DFT results

crystal & space group & system & measured & functional & remark & result \\
\hline
tetragonal Cs2PdBr4 & P4/mmm & - & - & r2SCAN+rVV10 & - & ΔEf -1.36 eV per atom \\
orthorhombic Ca2Si & Pnma & - & - & r2SCAN+rVV10 & - & net magnetic moment μ 0.00 Bohr magnetons per atom \\
BaAc3 & Pm-3m & (111) surface & - & DFT (PBE) & - & E_surf 0.52 J m-2 \\
hexagonal ScZrCu4Sn2 & P-6m2 & - & - & DFT (PBE) & - & net magnetic moment μ 0.00 Bohr magnetons per atom \\
monoclinic CuTe2Br & P2_1/c & - & - & r2SCAN+rVV10 & - & net magnetic moment μ 0.00 Bohr magnetons per atom \\
tetragonal CsTl2TaTe4 & I-42m & - & - & r2SCAN+rVV10 & - & ΔEf -0.58 eV per atom \\
h-BN & - & (0001) surface & - & r2SCAN+D4 & - & ionization potential 6.07 eV \\
triclinic Pd9B & P-1 & - & - & DFT (r2SCAN) & the magnetic order is undecided & highest magnetic moment on any atom 0.20 μ_B; μ0M 0.08 T; magnitude of the spin polarisation of the Fermi-level density of states 31 %; energy by which FM order is favored over the best competing order 2 meV per magnetic atom \\
aluminum-doped 4H-SiC with a doping concentration of 10^19.5 cm⁻³, grown at 1600 °C and anion share 0.7 & - & - & - & VASP (PBEsol) & - & log₁₀(p/cm⁻³) 18.75; compensating charge density (log10 of the value in cm⁻³) 14.44; chemical potential excess over saturation -0.421 eV \\
HF with O=C(O)C(F)(F)C(F)(F)F, 222 °C, 20000 Pa & - & - & - & B3LYP-D3(BJ) & the pressure is the additive's, beside 1,000 Pa of HF & transition-state energy with the helper on nitride -0.48 eV; transition state energy on oxide with the additive 0.25 eV \\
cubic BaBiO3 & Fm-3m & - & BaBiO3 (orthorhombic): density = 7.88 g/cm³ & DFT (r2SCAN) & - & mass density 7.83 g/cm3; formation energy ΔEcp relative to the most competing phases 22 meV per atom; energy of cohesion 4.52 eV per atom \\
tetragonal SrAu2Ge2 & I4/mmm & - & - & DFT (PBE) & - & ΔEf -0.50 eV per atom \\
HfNF & R-3m & - & - & r2SCAN+D4 & - & atomic volume 11.4 Å³ per atom \\
rhombohedral Y2CI2 & R-3m & - & - & hybrid DFT (HSE06) & - & calculated smallest direct gap 1.57 eV \\
chalcopyrite CdSiAs2 & I-42d & - & formation enthalpy = -74.5 kJ/mol & r2SCAN+rVV10 & - & ΔEf -0.19 eV per atom \\
trigonal BaTh2As3 & P-3m1 & - & - & DFT (r2SCAN) & - & mass density 7.57 g/cm3; formation energy ΔEcp relative to the most competing phases 4 meV per atom; energy of cohesion 5.35 eV per atom; density of states at the Fermi level 0.33 per eV per atom \\